[ωB97M-V//ωB97X-D3(BJ)] LuO + F⁺ dissociation channel of isolated LuOF⁺ (remark: not checked against measurements): dissociation energy at 0 K = 14.83 eV
[ωB97M-V//ωB97X-D3(BJ)] the gas-phase dissociation AuCl(C2H4)⁺ → Au(C2H4) + Cl⁺ (remark: not checked against measurements): dissociation energy at 0 K = 7.85 eV